Simulation summary

[r²SCAN+D3(BJ)] LaH2I in No. 166 (remark: doubtful: two programs disagree under rev-vdW-DF2): hole eff. mass (directional harmonic avg.) = 1.456 m_e
[PET-MAD-S 1.6 (machine-learned potential)] Hg5SnSe4Te2 in No. 25: heat of formation = 0.01 eV atom⁻¹
[MS1] Mg3La3Pt2Pd in No. 189, biaxially strained by +1% in the (0001) plane: calculated band gap = 0.00 eV
[TASK] CsAgBr2I in No. 139: reflectance R at λ = 589 nm = 30.36 %, index of refraction at 589 nm = 0.629, 589 nm extinction coefficient = 0.979, index of refraction at 193 nm = 1.777, 193 nm extinction coefficient = 0.400
[GGA-PBEsol] CuAg in No. 51: V/N = 14.1 Å3/atom
[GGA-PBEsol] UNiP2 in No. 129 (remark: without LO-TO splitting): highest optical phonon frequency at Γ = 354 cm-1
[MN15-L] Ti2TaFe in No. 139 (remark: doubtful): magnetic moment = 0.08 μB/atom
[PET-OMat-S (machine-learned potential)] NpAlGa in P6/mmm: V/N = 19.0 Å3/atom
[MACE-MPA-0 (machine-learned potential)] Ca2Si3O8 in No. 12: lowest zone-centre optic mode frequency (negative when imaginary) = 134.5 cm-1
[r²SCAN+D3(BJ)] C6Cl2N4S2 in No. 14, under 6 GPa pressure: calculated band gap = 0.61 eV
[PET-MAD-S 1.6 (machine-learned potential)] InTlF6 in R-3, on the lattice of BiTlF6: c44 = 30.90 GPa, Voigt-Reuss-Hill Poisson ratio ν_VRH = 0.012, polycrystalline longitudinal elastic wave velocity vl = 2.793 km s⁻¹, transverse acoustic velocity vT in polycrystalline form = 1.962 km s⁻¹, Debye temperature (elastic) = 247.5 K
[GGA-PBEsol] Hf3RhCo2Al3 in No. 189: near-Fermi-level density of states (DOS, window half-width ≈ 0.2 eV) = 0.628 states/eV per atom
[HSE] Ca2Ag7AuP4 in Pm, +2.4% biaxial strain in the (001) plane, other dimensions held: near-Fermi-level density of states (DOS, window half-width ≈ 0.4 eV) = 0.100 states/eV per atom
[DFT-LDA] BaSrAu4Sn4 in No. 99 (remark: doubtful: the k-mesh, or the interpolation on it, may be too coarse): near-Fermi-level density of states (DOS, window half-width ≈ 0.2 eV) = 0.455 states/eV per atom
[PBEsol+DMFT] Co3CuInSb in No. 156: calculated band gap = 0.00 eV
[DFT-LDA] Ni2Au in No. 164: near-Fermi-level density of states (DOS, window half-width ≈ 0.2 eV) = 1.603 states/eV per atom, mean Fermi velocity ⟨vF⟩ = 2.147 10⁵ m/s, spin polarisation near the Fermi level = -74.33 %, largest on-site spin moment = 0.595 μB